With r²SCAN, we obtain for In2Al5P3As4 (R3m) (at 3 GPa) a theoretical bandgap energy of 1.03 eV.
Calculations on SnIn2SrO6 (R-3) with LAK yield a theoretical bandgap energy of 3.01 eV.
With HSE, we obtain for GaIn2Mg3Ba3 (P-62m) (+3% (11-20) biaxial strain) a theoretical bandgap energy of 0.00 eV.
Calculations on PdPtGe2 (Pmn21) with HLE17 yield a theoretical bandgap energy of 0.00 eV.
Calculations on Al5Ir2NiCo2 (P-1) (P-1 ordering) with HSEsol yield a theoretical bandgap energy of 0.00 eV.
With LDA, we obtain for Ru4VSc3 (R-3m) a theoretical bandgap energy of 0.00 eV.
Calculations on ZrAu2K2Te4 (C222) (C222-ordered, unlike-pair fraction 100%) with GGA-PBEsol yield a theoretical bandgap energy of 0.90 eV.
With GW (G0W0 from r²SCAN), we obtain for In2Ga4SeS5 (Cm) a theoretical bandgap energy of 2.28 eV.
With DD-RSH-CAM, we obtain for cubic calcium metasilicate perovskite a theoretical bandgap energy of 7.39 eV.
Calculations on C4H4Cl2HgN2 (C2/c) with GLLB-SC yield a theoretical bandgap energy of 3.99 eV.
Calculations on WCo2Zn (P4/mmm) (-1.6% biaxial strain in the (001) plane) with HISS+SOC yield a theoretical bandgap energy of 0.00 eV.
Calculations on AlGaAs2 (Pmm2) with HSE yield a theoretical bandgap energy of 1.96 eV.
Calculations on CaLiCl3 (Cmc21) (shear strain of +3.38% between the [001] and [010] directions) with HSE06+D3 yield a theoretical bandgap energy of 6.83 eV.
Calculations on BaNiO3 (P63mc) (+1.5% biaxial strain in the (0001) plane) with GGA-PBEsol yield a theoretical bandgap energy of 1.16 eV.
With HSE06+D3, we obtain for GaAl5In2Te4S4 (Cm) a theoretical bandgap energy of 0.64 eV.
With LDA, we obtain for MgPb2Se3 (Immm) (+2% (001) biaxial strain) a theoretical bandgap energy of 0.52 eV.